crystal, symmetry, system, functional, remark, result, experiment
Sc5Al3N8, "P2/m, #10", -, DFT (PBE), -, density 4.163 g/cm³; mean distance to the nearest neighbour 2.151 Å; lattice constant a 5.344 Å; lattice constant b 3.090 Å; lattice constant c 10.23 Å; β of the conventional cell 99.50 °, -
Au3NiSn4, "P2/m, #10", -, DFT (PBE), -, volume 22.1 Å³ per atom, -
Cs3BrI2, "P4/mmm, #123", (001) plane strained biaxially by +1.5%, DFT-LDA, -, lowest optical phonon at the zone centre (negative if imaginary) 29.20 cm⁻¹, -
In3GaAl2N6, "P3m1, #156", (10-10) plane strained biaxially by +0.5%, revTPSS, doubtful: the gap is so narrow that the bands may be crossed or inverted, theoretical band gap 0.12 eV, -
NiIrCl6, "C2, #5", -4.5% uniaxial deformation along [100], DFT-LDA, -, volume 18.6 Å³ per atom, -
Y2Zr3Al3, "Amm2, #38", (010) plane strained biaxially by -2%, DFT (PBE), -, lattice constant a 4.907 Å; lattice constant b 6.683 Å; lattice constant c 10.85 Å; density 4.971 g/cm³; mean distance to the nearest neighbour 2.924 Å; shortest distance from Al to its first shell of neighbours 2.776 Å, -
Cd3Hg3S5Se, "P3m1, #156", "-3% (0001) biaxial strain, out-of-plane dimension fixed", DFT (r2SCAN), -, "energy relative to the unstrained cell 21.27 meV/atom; mean in-plane stress, positive in tension -4.372 GPa", -
TiMo2SnSe8, "C2/m, #12", -1% uniaxial deformation along [001], GFN1-xTB (tight binding), doubtful: it relaxed to a cell whose proportions differ from the given one's by over 8%, volume 21.2 Å³ per atom, -
WSi2, P6/mmm, -, DFT (PBEsol), -, formation energy 0.24 eV per atom, WSi2 (I4/mmm): formation enthalpy = -91.8 kJ/mol
BaCaTi2O6, "Cmcm, #63", -, revPBE, -, electron effective mass 0.61 electron masses, -
CuAu-ordered Ga2PAs, P-4m2, -, DFT (PBE), without LO-TO splitting, highest zone-center phonon 331 cm⁻¹, -
double perovskite Ca2TiSiO6, -, "+4.5% (001) biaxial strain, out-of-plane dimension fixed", DFT (r2SCAN), -, theoretical smallest direct gap 2.503 eV, -
NaAs, "F-43m, #216", -, DFT (PBEsol), -, density of states within about 0.2 eV of the Fermi level 2.054 states/eV per atom; mean Fermi velocity 2.640 10⁵ m/s; energy relative to the P212121 structure 1207 meV/atom, -
MgPdO2, "Pmna, #53", -, DFT (PBE), -, electron effective mass 0.45 electron masses, -
hcp iridium, -, (0001) plane strained biaxially by +1%, DFT (PBEsol), without LO-TO splitting, highest zone-center phonon 206 cm⁻¹, -
CoPt3GeSi3, "Pm, #6", (010) plane strained biaxially by +2%, DFT (PBEsol), -, density of states within about 0.2 eV of the Fermi level 0.306 states/eV per atom, -